Compound	Case	Method	Remark	Molecular adsorption energy (negative if bound) [eV]
amorphous SiO2 with 4.1×10¹⁴ OH/cm²	Mo(CO)6 adsorbed on a full inhibitor layer of trimethoxy(phenyl)silane (bound by SiPh(OMe)3 + H* → SiC8H11O2* + CH4O; 2.1 per nm²), lateral cell area: 1.45 nm²	HSE06-D3(BJ)//r2SCAN+rVV10	not checked against measurements; one patch of a glass that a learned potential made; the slab has a lower form	-0.69